Calculated properties

Se2O5 in No. 14 by r2SCAN+D4 -> magnetization M 0.00 μB per atom
Ba3AlSb3 in No. 64 by r2SCAN+rVV10 -> volume 38.5 Å³/atom
XeF2 in No. 139 by HSE -> calculated electronic band gap 4.28 eV
ErHgTl in P63mc by GGA-PBEsol -> electron-phonon resistivity at 300 K along the direction of highest conductivity 27.80 micro-ohm cm, resistivity anisotropy ρ_max/ρ_min 3.08, ρph(77 K) from Ziman's resistivity formula 8.20 micro-ohm cm, phonon-limited (1/ρ)(dρ/dT) at T = 300 K 0.339 % per K, electron mean free time in the Drude model at 300 K 23.5 fs, DFT-PBEsol intraband plasma frequency 2.41 eV